Q: What does r2SCAN meta-GGA give for trigonal CaScRuO6 (space group #163)?
A: The Curie point is 232 K, the MFA critical temperature T_c is 338 K, the Weiss temperature is 338 K and the total magnon bandwidth W_mag is 272 meV.

Q: What does r2SCAN+rVV10 give for monoclinic PtVSe4 (space group #8)?
A: The Curie point is 100 K, the MFA critical temperature T_c is 258 K, the Weiss temperature is 258 K, the total magnon bandwidth W_mag is 259 meV, the spin wave stiffness parameter D_sw is 210 meV Å² and the exchange stiffness constant is 0.65 pJ/m.

Q: What does r2SCAN meta-GGA give for CaPd3V4O12 (space group R-3)?
A: The Curie point is 378 K, the MFA critical temperature T_c is 514 K, the Weiss temperature is 501 K and the total magnon bandwidth W_mag is 525 meV.

Q: What does r2SCAN meta-GGA give for cubic Sc2Rh2O7 (space group #227)?
A: The Curie point is 209 K, the MFA critical temperature T_c is 327 K, the Weiss temperature is 327 K and the total magnon bandwidth W_mag is 229 meV.

Q: What does r2SCAN meta-GGA give for orthorhombic Rh2Sn (space group #62)?
A: The Curie point is 52 K, the MFA critical temperature T_c is 63 K, the Weiss temperature is 63 K and the total magnon bandwidth W_mag is 273 meV.

Task: estimate the r2SCAN+U+rVV10 result for KScCrBr6 (space group C2/c).
Answer: Curie point 1.6 K, MFA critical temperature T_c 3.5 K, Weiss temperature 3.5 K, total magnon bandwidth W_mag 1.2 meV, spin wave stiffness parameter D_sw 0.97 meV Å² and exchange stiffness constant 0.01 pJ/m

Task: estimate the r2SCAN+rVV10 result for monoclinic CsHgRuBr6 (space group #5).
Answer: Curie point 13 K, MFA critical temperature T_c 30 K, Weiss temperature 30 K and total magnon bandwidth W_mag 31 meV

Task: estimate the r2SCAN meta-GGA result for La6CuSn2 (space group P-62m).
Answer: Curie point 101 K, MFA critical temperature T_c 131 K, Weiss temperature 131 K and total magnon bandwidth W_mag 194 meV